DFT results

Compound  Space group  System  Theory  Remark  Result
NaAgBaFeV₂O₈  P3m1, No. 156  +1% (0001) biaxial strain  TASK  doubtful: a missing or small moment may come from starting with too little spin, or none  computed lowest direct bandgap 1.561 eV
SnBrI  Pnma  -  LDA  -  volume per atom 31 Å³/atom
Pd₃FePt₄  P4/mmm, No. 123  -  HSE06  -  net magnetic moment μ 0.4 μ_B/atom
MgPb2Zn3Te6  P3m1  on the lattice of MgHg2Zn3Te6  HLE16  -  conduction-band effective mass 0.29 m0